Simulation summary

Task: estimate the r²SCAN result for orthorhombic Ba2KO5Sb [Immm, no. 71].
Answer: density 5.422 g/cm³, mean distance to the nearest neighbour 2.262 Å, lattice constant a 4.091 Å, lattice constant b 6.416 Å, lattice constant c 12.03 Å and mean distance from the Sb site to its 6 nearest neighbours 2.015 Å

Q: What does GGA-PBEsol give for cubic CoInPtSc [F-43m, no. 216]?
A: The lowest optical phonon at the zone centre (negative if imaginary) is 131.3 cm⁻¹.

Task: estimate the HISS result for cubic FeGeRuTi [F-43m, no. 216] (uniaxially strained by +3% along [001]).
Answer: volume 12.8 Å³ per atom

Q: What does r²SCAN-L give for ZrSe [P4/nmm] (on the lattice of ZrS)?
A: The density of states within about 0.2 eV of the Fermi level is 0.670 states/eV per atom and the mean Fermi velocity is 3.765 10⁵ m/s.

Task: estimate the SevenNet-l3i5 (machine-learned potential) result for tetragonal Al2SiTi [I4/mmm, no. 139] (in the ZrAl2Si lattice).
Answer: lowest optical phonon at the zone centre (negative if imaginary) 80.75 cm⁻¹

Q: What does r²SCAN-L give for rock-salt InP [Fm-3m]?
A: The density of states within about 0.4 eV of the Fermi level is 0.519 states/eV per atom.

Q: What does PET-OMat-S (machine-learned potential) give for orthorhombic AgAu4Sn3 [Pmm2, no. 25] (uniaxially strained by +1% along [001])?
A: The volume is 23.2 Å³ per atom.

Q: What does rev-vdW-DF2 give for monoclinic O8PtSSe [Cm, no. 8] (biaxial ε_∥ = -1.6%, (010) plane)?
A: The energy relative to the unstrained cell is 1.336 meV/atom and the mean in-plane stress, positive in tension is -0.906 GPa.

Task: estimate the HSE result for CaMgZnWO6 [R3].
Answer: volume 11.6 Å³ per atom

Task: estimate the GGA-PBEsol result for rhombohedral CsInS2 [R-3m, no. 166] (remark: doubtful).
Answer: hole mass (harmonic mean over directions) 0.683 m_e

Q: What does r²SCAN give for monoclinic Cs2HISe [P21/m, no. 11]?
A: The mean electron effective mass is 0.38 electron masses.

Task: estimate the HSE result for Ca4Bi2O [I4/mmm] (+4.5% shear strain between [001] and [110]).
Answer: calculated band gap 1.35 eV